Simulation summary

| compound | space group | functional | result | experimental value |
|---|---|---|---|---|
| ZrRh2Pt | P4/mmm | r2SCAN | mass per unit volume 13.20 g/cm^3; energy above the lowest-energy combination of other phases -10 meV/atom; cohesive energy (E<sub>coh</sub>) 6.47 eV atom⁻¹; Fermi-level density of states 0.62 per eV per atom | - |
| WO2 | P63/mmc | rev-vdW-DF2 | formation energy from the elements -2.05 eV atom⁻¹ | WO2 (P21/c): formation enthalpy = -570 kJ/mol (298 K) |
| triclinic Ti<sub>2</sub>SiS<sub>5</sub> | No. 1 | r2SCAN+rVV10 | maximum magnetic moment on an individual atom 0.22 μ_B; absolute spin polarisation at the Fermi level 8 % | - |
| monoclinic AgCoF<sub>5</sub> | No. 15 | r2SCAN+U | largest altermagnetic splitting between spin-up and spin-down bands 0.11 eV; average altermagnetic spin splitting 0.021 eV; energy gain of the most stable altermagnetic configuration over the lowest non-altermagnetic one 12.7 meV per magnetic atom | - |
| Ni2Co2SeS7 | P1 | r2SCAN | net magnetic moment μ 0.17 μB per atom | - |
| LiTiHF6 | P1 | r2SCAN | formation energy from the elements -3.10 eV atom⁻¹ | - |
| Ta3MoMn4 | Im-3m | r2SCAN | net magnetic moment μ 0.00 μB per atom | - |
| orthorhombic BaLa<sub>2</sub>MnO<sub>6</sub> | No. 36 | r2SCAN+U | formation energy from the elements -3.02 eV atom⁻¹ | - |
| Li2Cu2MgZnCr2O8 | P2/m | r2SCAN+U | average volume per atom 9.2 Å3/atom | - |
| rhombohedral Na<sub>3</sub>CaY<sub>3</sub>Te<sub>7</sub> | No. 160 | HSE06 | calculated energy gap 1.03 eV | - |
| Sr3La2As4 | P21 | r2SCAN | average volume per atom 30.2 Å3/atom | - |
| Sr4CoN3 | I4/mmm | r2SCAN | average volume per atom 23.6 Å3/atom | - |